Calculated properties

TaN (P-6m2), unsupported (10-10) film with a thickness of 1.78 nm, made, 14 atomic layers thick, inequivalent surfaces, Ta termination on top, current in the [0001] direction at 300 K / RPBE on rescaled r²SCAN geometries (remark: not checked against measurements) / ballistic conductance per width (Fermi level shifted by -0.2 eV) 9.00 G₀/nm / ballistic conductance per width (Fermi level shifted by -0.1 eV) 8.82 G₀/nm / ballistic conductance per width (Fermi level shifted by +0.1 eV) 5.25 G₀/nm / ballistic conductance per width (Fermi level shifted by +0.2 eV) 4.24 G₀/nm
RhAl (Pm-3m), unsupported (110) film with a thickness of 0.84 nm, made, 4-atomic-layer film with current flowing along [1-10] at 300 K / r2SCAN (remark: not checked against measurements) / ballistic conductance per width 4.81 G₀/nm / ballistic conductance per cross-sectional area 0.443 ×10¹⁵ S/m² / ratio to the bulk's ballistic conductance per area 1.08 / ratio to the bulk's conductivity (at the same constant relaxation time) 0.843
NbAs (I41md), unsupported (001) film with a thickness of 0.59 nm, made, asymmetric slab of 4 atomic layers, ordered N adlayer (8.3 atoms/nm²) on the Nb-terminated top surface, 300 K, transport along the lower-conductivity in-plane <100> direction / PBEsol + non-self-consistent spin-orbit coupling on rescaled r²SCAN geometries (remark: not checked against measurements) / ballistic conductance per width 5.25 G₀/nm / ballistic conductance per cross-sectional area 0.697 ×10¹⁵ S/m² / ratio to the bulk's ballistic conductance per area 15.0 / ratio to the bulk's conductivity (at the same constant relaxation time) 9.05
Al3Sc (Pm-3m), unsupported (111) film with a thickness of 0.47 nm, made, 2-atomic-layer film with current flowing along [10-1] at 300 K / RPBE on rescaled r²SCAN geometries (remark: not checked against measurements) / ballistic conductance per width (Fermi level shifted by -0.2 eV) 5.70 G₀/nm / ballistic conductance per width (Fermi level shifted by -0.1 eV) 5.63 G₀/nm / ballistic conductance per width (Fermi level shifted by +0.1 eV) 4.97 G₀/nm / ballistic conductance per width (Fermi level shifted by +0.2 eV) 4.65 G₀/nm